Simulation summary

## cubic Hf3NZn3 (No. 227), dilute Se impurity
DFT (r2SCAN) results
remark: it replaces Zn; with a chemical potential of -0.34 eV for the replaced atom
solution enthalpy referenced to the pure solute element: -0.26 eV

## trigonal At2La2Pb (No. 164)
r2SCAN+rVV10 results
cell volume per atom: 42.1 Å3/atom

## orthorhombic strontium thiogallate (SrGa2S4) (No. 66), (011) slab, outermost layer 2 S, subsurface Ga, from the bulk band edges
DFT (r2SCAN) results
ionization potential (IP): 6.67 eV

## monoclinic Se4V5 (No. 12), dilute Mn impurity
DFT (r2SCAN) results
remark: it replaces V
ΔH_soln (at solute saturation): 0.71 eV
solute-induced volume change: 1.5 Å³ per solute atom
impurity moment μ_imp: 4.0 μ_B